Computed values

crystal & space group & case & method & result \\
\hline
Mg2CdZnS4 & P4/mmm & - & DFT (r2SCAN) & E_form -1.17 eV atom⁻¹ \\
ordered CdS0.5Se0.5 & No. 24 & +2% biaxial (001) strain at constant perpendicular cell length & HSE06@PBE & calculated bandgap 1.44 eV \\
ZnMg4S2Te3 & No. 8 & cell parameters taken from Cd4ZnS2Te3 & DFT-PBE & hole effective mass (harmonic mean over directions) 0.371 m_0 \\
Hf2BO & No. 166 & - & MACE-MPA-0 (machine-learned potential) & frequency of the lowest Γ-point optical mode (negative values denote imaginary frequencies) 85.64 cm^-1 \\
SrC2N2Se2 & No. 15 & - & DFT-PBEsol & calculated minimum vertical band gap 3.244 eV \\
PbSe (lead selenide) & - & two-dimensional (2D) nanosheet, ε_biax = -1% in plane & DFT (LDA) & ionization potential (IP) 4.46 eV \\
CrBiMoSb3 (chromium bismuth molybdenum antimonide) & No. 6 & +2.4% [100] uniaxial strain & DFT-PBE & magnetization M 0.60 Bohr magnetons per atom \\
In4Ga3AlN8 (indium gallium aluminum nitride) & No. 156 & - & DFT-PBEsol & unit-cell parameter a 3.345 Å; unit cell dimension c 21.93 Å; density ρ 6.310 g/cm3; ⟨dNN⟩ 2.009 Å \\